{"compound": "CrIrF₆", "space_group": "R3̄, rhombohedral", "method": "r²SCAN+U", "cell volume per atom [A^3/atom]": 11.8}
{"compound": "Rb3CrCl7", "space_group": "P4/mbm", "method": "r²SCAN+U+rVV10", "cell volume per atom [A^3/atom]": 28.1}